α-cristobalite SiO₂(101) with 4.9 Si-H per 100 Å², etch step (*O)3SiH + H2O(g) → (*O)2SiH(OH) + *OH (H2O breaking the Si-O back bond), periodic slab with a lateral area of 1.63 nm² by RPBE//r2SCAN+rVV10 (remark: not checked against measurements) => energy of adsorption before reaction (negative = favourable) 0.09 eV, reaction energy from separated reactants to product 0.98 eV, product energy relative to the separated reactants at the best site found 0.34 eV
Si(100)-(2×1), with one H on each dimer atom, reaction Si-H* + GeBr4 → Si-GeBr3* + HBr (ligand exchange on a hydrogen-ended surface), 1.18 nm² cell by r2SCAN+rVV10 (remark: not checked against measurements) => pre-reaction adsorption energy (negative = energetically favorable) -0.39 eV, overall reaction energy ΔE (isolated reactants → isolated products) -0.19 eV, ΔE (separated reactants → adsorbed products, before desorption) -0.37 eV, gaseous product desorption energy 0.18 eV
(111) surface of germanium with every outermost atom terminated by a single hydrogen atom, etch step (*Ge)GeF3 + H2O(g) → *GeH + GeF3(OH)(g) (H2O breaking the last Ge-Ge back bond), periodic slab with a lateral area of 1.25 nm² by HSE06-D3(BJ)//r2SCAN+rVV10 with a ωB97M-V cluster correction (remark: not checked against measurements) => energy of adsorption before reaction (negative = favourable) -0.32 eV, overall reaction energy (isolated reactants to isolated products) 0.70 eV, energy of the adsorbed products relative to the separated reactants 0.42 eV, desorption energy of the gas-phase product 0.28 eV